Computed values

DFT (LDA) gives tetragonal intermetallic LaYMgAl (No. 99) (lattice fixed to that of LaYAgAl) (remark: doubtful) a mean magnitude of the group velocity on the Fermi surface of 2.187 10⁵ m/s.
r2SCAN+D3(BJ) predicts that tetragonal copper tin oxide CuSn₂O₃ (No. 99) (uniaxially strained by -1.5% along [110]) has a D(E) averaged from about 0.4 eV below to about 0.4 eV above E_F of 0.230 states/eV per atom, an E(ε) − E(0) of 2.326 meV atom⁻¹ and an applied uniaxial stress (σ > 0 for tension) of -2.950 GPa.
PET-OMat-S (machine-learned potential) gives monoclinic calcium hafnium selenide Ca₂HfSe₄ (No. 11) a volume of 29 Å^3/atom.
HISS gives trigonal ordered Ga₀.₅Al₀.₅Se₀.₈₇₅S₀.₁₂₅ (No. 156) (+3% (0001) biaxial strain) a calculated energy band gap of 1.6 eV.
DFT-PBEsol gives rhombohedral chromium telluride Cr₃Te₄ (No. 148) a calculated energy band gap of 0.0 eV.
DFT (LDA) predicts that rhombohedral MoTiCSi (No. 160) (at 6 GPa) has a calculated energy band gap of 0.0 eV.
SevenNet-0 (machine-learned potential) predicts that cubic potassium sodium uranium bromide K₂NaUBr₆ (No. 225) has an enthalpy of formation of -1.6 eV/atom.
DFT-r2SCAN gives monoclinic strontium manganese nickel germanide SrMnNiGe₂ (No. 5) (remark: doubtful: it includes the strain energy of another functional's geometry) an enthalpy of formation of -0.4 eV/atom.
DFT-PBEsol predicts that SrV10O15 (Cmce) (+3% uniaxial strain along [010], other dimensions held) (remark: without LO-TO splitting) has an ω_max(Γ) of 708 cm-1.
DFT-PBEsol predicts that monoclinic zirconium titanium nickel silicide ZrTi₂NiSi₄ (No. 6) (-3.6% biaxial strain parallel to (001), zero out-of-plane strain) has a D(E) averaged from about 0.2 eV below to about 0.2 eV above E_F of 0.529 states/eV per atom, an E(ε) − E(0) of 51.05 meV atom⁻¹ and an average in-plane stress (σ_xx + σ_yy)/2 (tensile > 0) of -16.17 GPa.
DFT-r2SCAN predicts that tetragonal intermetallic TaZn₃ (No. 139) has a C33 of 174.0 GPa, a C44 of 63.12 GPa, a Poisson's ratio (Voigt–Reuss–Hill average) of 0.314, a polycrystalline P-wave velocity of 4.530 km/s, a polycrystalline transverse sound velocity of 2.361 km/s and a θ_D from elastic constants of 319.8 K.
DFT (LDA) predicts that rhombohedral LiClF₆ (No. 148) (remark: doubtful: it relaxed to a cell whose proportions differ from the given one's by over 8%) has an effective mass of electrons of 3.62 m_e.
PET-OMAD-S (machine-learned potential) predicts that RbYS2 (R-3m) (+2.4% shear strain between [11-20] and [0001]) has an E(ε) − E(0) of 1.296 meV atom⁻¹ and a tangential stress of 0.658 GPa.
DFT-HSE06 gives Mg2Hg2SSe3 (R3m) a calculated energy band gap of 0.9 eV.
PET-OMat-S (machine-learned potential) gives rhombohedral cadmium tin lead selenide Cd₃SnPbSe₅ (No. 160) an enthalpy of formation of -0.5 eV/atom.
DFT-HSE06 gives YbAsO4 (I41/amd) (+3% uniaxial strain along [001]) (remark: 4f levels left out) a calculated minimum direct energy gap of 5.807 eV, an E(ε) − E(0) of 9.120 meV atom⁻¹ and an applied uniaxial stress (σ > 0 for tension) of 7.611 GPa.